formula  theory  closest Nb separation at the energetically most favourable adsorption site [Å]  h_ad at the global-minimum site (zero at the clean surface's outermost atom) [Å]  Bader charge at the lowest-energy site [e]  abs(m_s) of the adatom from Hirshfeld partitioning, lowest-energy adsorption site [μB]
single Hf adatom on the Nb(110) surface  r2SCAN+rVV10  2.64  1.93  0.24  0.00